Calculated properties

Ba6As3O2 [I4/mmm, #139] by r2SCAN+rVV10 → imaginary part of the interband dielectric function at 3 eV 4.6, imaginary part of the interband dielectric function at 5 eV 5.4
MgZrRhGa intermetallic [F-43m, #216] by r2SCAN → imaginary part of the interband dielectric function at 3 eV 14, imaginary part of the interband dielectric function at 5 eV 8.0
CoIr3 intermetallic [P-6m2, #187] by r2SCAN → imaginary part of the interband dielectric function at 0.5 eV 136, imaginary part of the interband dielectric function at 0.75 eV 90, imaginary part of the interband dielectric function at 1 eV 76, imaginary part of the interband dielectric function at 1.25 eV 58, imaginary part of the interband dielectric function at 1.5 eV 48, imaginary part of the interband dielectric function at 2 eV 37
Y2PdAl3 intermetallic [P63/mmc, #194] by r2SCAN → imaginary part of the interband dielectric function at 0.5 eV 78, imaginary part of the interband dielectric function at 0.75 eV 51, imaginary part of the interband dielectric function at 1 eV 25, imaginary part of the interband dielectric function at 1.25 eV 20, imaginary part of the interband dielectric function at 1.5 eV 17, imaginary part of the interband dielectric function at 2 eV 18